Simulation summary

| compound | system | theory | remark | energy of segregation from the middle of the slab (negative if exothermic) [eV per Si] |
|---|---|---|---|---|
| a free-standing (001) film of 6 cation layers cut from polar orthorhombic (Pca21) HfO2 | polar axis c, 1×2 cell, with 2 × (OH⁻ added on the positive face and H⁺ added on the negative face), doped with 1 Si for Hf per 52 Å² cell, dopants in the outermost cation layer at the polarization's negative face | LDA on r²SCAN+rVV10 geometries | the same calculation in r2SCAN+rVV10 missed its lab check; includes a lasting rearrangement of the host | -2.095 |